Within r2SCAN meta-GGA, Ti3CoAl8 intermetallic [P2/m] is found to have a density of states within about 0.4 eV of the Fermi energy of 0.453 states/eV per atom. Pt2Mg3 intermetallic [C2/m] was studied in DFT (PBEsol), where its density of states within about 0.4 eV of the Fermi energy equals 0.372 states/eV per atom. W incorporated on the Na sublattice (W_Na) (6-fold site) in Na2AuSn3 intermetallic [P63/mmc] (on 1 of 8 sublattice sites) was studied in DFT-LDA, where its calculated E_gap (HOMO-LUMO) equals 0.000 eV. Within DFT (PBEsol), NiPdTi2 intermetallic [Pm] is found to have a volume per atom of 14.1 A^3/atom. Within r2SCAN meta-GGA, the (11-20) facet of RuCo3Cu intermetallic [R3m] (3.8 Å thick film) (remark: doubtful: it includes the strain energy of another functional's geometry) is found to have a specific surface energy of 2.38 J/m². Within HSE06 hybrid DFT, the (010) facet of MgMnZn6 intermetallic [Amm2] (12.4 Å thick film) (remark: doubtful) is found to have an electron work function of 3.76 eV. Cd2Hg3S3Se2 [Imm2] was studied in r²SCAN+D3(BJ)-ATM (remark: doubtful: the gap is so narrow that the bands may be inverted), where its average electron effective mass equals 0.03 m0. Sc3Zr2N4 (scandium zirconium nitride) [R-3m] was studied in r²SCAN+SOC, where its density of states within about 0.2 eV of the Fermi energy equals 0.315 states/eV per atom.